Simulation summary

| Formula | Symmetry | Case | Functional | Remark | Isotropic component of the ⁹¹Zr hyperfine tensor [MHz] |
|---|---|---|---|---|---|
| monoclinic ZrO2 | P21/c | Sr on Zr's site, charge -1, spin 1/2, about C1 symmetry, nucleus: Zr with 7 O at 2.05 to 2.26 Å, 6.83 Å from the atom with the most spin | HSE06 hybrid DFT | this charge is never the stable one; the isotropic part is numerically unsure by about 3 MHz; the isotropic part lacks core polarization | -1.60 |